* HfRbFrF6 in No. 146: DFT (PBEsol) magnetic moment 0.00 μB per atom
* AlBi3O6 in No. 148: r²SCAN+D4 magnetic moment 0.00 μB per atom